{"formula": "Ir2AlGaO8", "sg": "No. 44", "xc": "HISS", "energy of mixing ΔE_mix (reference states: IrGaO4 and IrAlO4, both in space group I41md) [meV per atom]": 2.014}